Calculated properties

With HSE06, we obtain for NaSm3SiS7 (P63) (remark: 4f levels left out) a calculated Eg (direct) of 3.09 eV.